First-principles data

PBEsol gives RbHTe in R3m a formation energy from the elements of -0.5 eV/atom.

r2SCAN gives ZnSiO3 ilmenite a formation energy from the elements of -2.4 eV/atom. Experimentally, ZnSiO3 (phase not stated) has a formation enthalpy of -1262 kJ/mol.

r2SCAN gives Cs2CO3 in P2_1/c a total magnetic moment per atom of 0.0 Bohr magnetons per atom.

r2SCAN predicts that CsTaO3 in Pmma (remark: without LO-TO splitting) has a highest optical phonon frequency at Γ of 942 cm⁻¹.

HSE06 predicts that Li2Ba4Cd3As6 in Cmcm has a calculated VBM–CBM gap of 1.0 eV.

r2SCAN+rVV10 gives Cd(OH)Cl in P6_3mc an electron effective mass m* of 0.33 m_0.

r2SCAN+rVV10 gives NaTaTe2 in P6_3/mmc a mass per unit volume of 7.68 g/cc, a formation energy with respect to competing phases of 46 meV atom⁻¹ and an energy of cohesion of 4.25 eV/atom.

r2SCAN+rVV10 gives CsCdScTe3 in Cmcm a lowest zone-center optical phonon frequency of 38 cm⁻¹ and a wavenumber of the highest vibrational mode at the Brillouin zone center with TO–LO splitting of 229 cm⁻¹.

r2SCAN+rVV10 gives ZnIn2Br4 in P2_1 a calculated Eg (direct) of 2.96 eV.

DD-r2SCANH gives Li5VSi2O9 in P1 a calculated VBM–CBM gap of 7.9 eV.

r2SCAN gives Hg3TiGeF10 in P21 a total magnetic moment per atom of 0.0 Bohr magnetons per atom.

r2SCAN predicts that CdHfF6 in R-3 (remark: without LO-TO splitting) has a highest optical phonon frequency at Γ of 640 cm⁻¹.